We ran RPBE-D3//r2SCAN+rVV10 on HCHO on hydroxylated anatase TiO2(001) with 4.7 terminal OH per nm² (molecular adsorption, coverage 0.78 nm⁻²) (remark: not checked against measurements; the real surface's reconstruction is left out; at best metastable, as a reacted form is lower in r2SCAN+rVV10) and found that its binding energy to the surface (negative if bound) is -0.49 eV.
We ran HSE06-D3//r2SCAN+rVV10 on AlMe2(OiPr) adsorbed on bare Si0.5Ge0.5(100), with buckled dimers (p(2×2)) (molecular adsorption, coverage 0.82 nm⁻²) (remark: the same calculation in r2SCAN+rVV10 missed its lab check; one random arrangement of the alloy; counts from the monomer, though the vapour can be largely dimers; at best metastable, as a reacted form is lower in r2SCAN+rVV10) and found that its binding energy to the surface (negative if bound) is -2.73 eV.
We ran r2SCAN+rVV10//rev-vdW-DF2 on CH4 on Si-terminated MnP-type RhSi(011), axes b < a < c (remark: the same calculation in rev-vdW-DF2 missed its lab check) and found that its ΔE_ads (negative for stable adsorption) is -0.18 eV.
We ran HSE06-D3//r2SCAN+rVV10 on MoO2Cl2/hydroxylated bixbyite In2O3(111), bridging OH density 3.4 nm⁻² (molecular adsorption, coverage 0.56 nm⁻²) (remark: not checked against measurements; a bond of the surface opens) and found that its binding energy to the surface (negative if bound) is -3.02 eV.
When N2O on Si(100)(2×1) with a single OH and a single H on each dimer, the OH groups aligned on one side of the row (molecular adsorption, coverage 0.85 nm⁻²) is calculated with ωB97M-V//r2SCAN+rVV10 (remark: not checked against measurements; at best metastable, as a reacted form is lower in r2SCAN+rVV10), the binding energy to the surface (negative if bound) is -0.26 eV.
We ran r2SCAN+rVV10 on OH/Pt(111), clean surface (molecular adsorption, coverage 0.94 nm⁻²) (remark: this method missed its lab check; the program warned about an electronic state) and found that its binding energy to the surface (negative if bound) is -2.33 eV.
When Si2H6 on the bare (010) surface of orthorhombic NiSi (Pnma, b the shortest lattice parameter) (molecular adsorption, coverage 0.89 nm⁻²) is calculated with rev-vdW-DF2 (remark: not checked against measurements; the thin slab distorts; the surface is metastable, as it has a lower form; at best metastable, as a reacted form is lower in r2SCAN+rVV10), the binding energy to the surface (negative if bound) is -1.57 eV.
We ran RPBE-D3//r2SCAN+rVV10 on CoCp(CO)2 adsorbed on α-cristobalite SiO2(101) with 4.9 single silanols per nm² (molecular adsorption, coverage 0.61 nm⁻²) (remark: the same calculation in r2SCAN+rVV10 missed its lab check) and found that its binding energy to the surface (negative if bound) is -0.73 eV.
We ran rev-vdW-DF2//r2SCAN+rVV10 on atomic F adsorbed on bare Ge(111), with adatoms and rest atoms (2×2) (coverage 0.60 per nm²) (remark: the same calculation in r2SCAN+rVV10 missed its lab check; the gap nearly closes, so it's sensitive to the cell and method) and found that its binding energy to the surface (negative if bound) is -4.45 eV and its E_ad referenced to 0.5 F2 is -3.27 eV.
When atomic Cl adsorbed on Si-terminated hexagonal MoSi2(10-11) is calculated with optB88-vdW//rev-vdW-DF2 (remark: the same calculation in rev-vdW-DF2 missed its lab check), the ΔE_ads (negative for stable adsorption) is -3.58 eV and the formation energy ΔE_f with respect to gaseous HCl and H2 is -1.37 eV.
We ran rev-vdW-DF2 on Al(CH3CH(CH2)CH3)2(CH2CHCH2) adsorbed on Al/Co-terminated CoAl(110) (remark: this method missed its lab check; a bond is so stretched that an adsorbate may be little more than its pieces; the program warned about an electronic state; some starts fell apart, so it may be short-lived) and found that its ΔE_ads (negative for stable adsorption) is -3.15 eV and its formation energy with Al(s), CH4(g) and H2(g) as reference states is 5.33 eV.
When HCl adsorbed on amorphous HfO2 with 6.7 OH per nm² (coverage 0.84 per nm², intact) is calculated with RPA@PBEsol//r2SCAN+rVV10 (remark: not checked against measurements; one small patch, and a learned potential made the glass; at best metastable, as a reacted form is lower in r2SCAN+rVV10), the binding energy to the surface (negative if bound) is -0.33 eV.
When Al(CH3CH(CH2)CH3)3 adsorbed on Al/Ni-terminated NiAl(110) precovered with 3.0 (Cp) per nm² (surface cell area 1.64 nm²) is calculated with rev-vdW-DF2 (remark: this method missed its lab check on clean surfaces; it may split as it lands), the ΔE_ads (negative for stable adsorption) is -1.06 eV.
When atomic O adsorbed on GaN(0001), with three F for every four top Ga atoms (areal density of adsorbates: 0.95 nm⁻²) is calculated with HSE06-D3//r2SCAN+rVV10 (remark: not checked against measurements; the slab has an unscreened polarization field; a bond of the surface opens), the binding energy to the surface (negative if bound) is -2.55 eV and the E_ad referenced to 0.5 O2 is 0.16 eV.
When atomic F adsorbed on Ir(111) precovered with 11.6 F per nm² (1.03 nm² cell) is calculated with r2SCAN+rVV10//rev-vdW-DF2 (remark: the same calculation in rev-vdW-DF2 missed its lab check on clean surfaces), the ΔE_ads (negative for stable adsorption) is -3.41 eV and the ΔE_ads relative to the clean surface (positive = weaker adsorption) is 0.10 eV.
When Al(CH3)2Cl on Al-terminated Al3Ti(110) is calculated with r2SCAN+rVV10//rev-vdW-DF2 (remark: the same calculation in rev-vdW-DF2 missed its lab check; an adsorbate has partly split; some starts fell apart, so it may be short-lived), the ΔE_ads (negative for stable adsorption) is -1.09 eV and the ΔE_form (ref. Al(s), CH4(g), HCl(g), H2(g)) is -0.87 eV.